Simulation summary

Task: estimate the r²SCAN result for Sr2Ag4SbAs3 (space group P-4m2, No. 115).
Answer: elastic constant C44 7.6 GPa

Q: What does r2SCAN with spin–orbit coupling give for Cr2Ni9Cu (space group P4/mmm)?
A: The local orbital moment on Cr for spin quantisation along the c axis is 0.005 Bohr magnetons and the orbital moment μL of Cr for spins parallel to the a axis is 0.006 Bohr magnetons.

Task: estimate the r2SCAN with HSE06 band edges result for a Fe dopant on a Sb site in SbO(AsO4) (space group P212121, No. 19) (in the growth that favours it most).
Answer: defect formation enthalpy with the Fermi energy at midgap 2.35 eV

Q: What does r2SCAN+rVV10 give for UOBr2 (space group Cm)?
A: The exfoliation energy normalised by in-plane area is 14.9 meV/Å^2, the energy of exfoliation is 49 meV atom⁻¹, the single-layer ionisation potential is 5.82 eV, the electron affinity EEA of the free-standing monolayer is 5.21 eV and the monolayer total magnetic moment is 2 μB per formula unit.

Q: What does r²SCAN give for cesium rubidium osmium oxide (Cs3RbOs2O8) (space group P-3m1, No. 164)?
A: The principal EFG component Vzz at the Os site is -2.08 ×10²¹ V/m² and the EFG asymmetry (Os) is 0.01.

Task: estimate the r²SCAN result for the 197Au Mössbauer spectrum of Ca3Au2Ga9 intermetallic (space group Immm, No. 71).
Answer: gold quadrupole splitting Δ -0.77 mm/s, principal EFG component Vzz at the Au site -7.02 ×10²¹ V/m² and EFG asymmetry (Au) 0.46

Task: estimate the r²SCAN result for barium platinum indium germanide (Ba2Pt4InGe3) (space group P-4m2, No. 115).
Answer: absolute value of the nuclear quadrupole coupling constant of indium 10.1 MHz and position of the highest-frequency peak in the indium NQR spectrum 1.69 MHz

Task: estimate the r2SCAN with spin–orbit coupling result for sodium vanadium fluoride (NaVF4) (space group P21/c, No. 14).
Answer: MAE/V 0.013 MJ/m³ and magnetic anisotropy energy (MAE) 0.0063 meV per magnetic atom

Q: What does r2SCAN with spin–orbit coupling give for RhPd14Cu intermetallic (space group Amm2, No. 38)?
A: The MAE/V is 0.14 MJ/m³ and the magnetic anisotropy energy (MAE) is 0.20 meV per magnetic atom.

Q: What does HSE give for S84Sb10Si6 glass (remark: a learned potential made the glass; the network and its density may be an artifact of the potential)?
A: The calculated band gap excluding tail states is 2.952 eV.

Task: estimate the r2SCAN with HSE06 band edges result for F on O's site in Bi2MgO5 (space group Pbca) (site 8c at 0.32 0.17 0.27, in equilibrium with the phases into which the crystal would decompose) (remark: further charges may be stable).
Answer: defect formation enthalpy with the Fermi energy at midgap 0.27 eV

Task: estimate the r2SCAN+U result for Li7UO6 (space group R3).
Answer: rms displacement of Li along c at 298 K 0.113 Å, root mean square atomic displacement (Li, ⊥ c, 298 K) 0.109 Å, rms displacement of U along c at 298 K 0.056 Å, root mean square atomic displacement (U, ⊥ c, 298 K) 0.062 Å, rms displacement of O along c at 298 K 0.086 Å and root mean square atomic displacement (O, ⊥ c, 298 K) 0.086 Å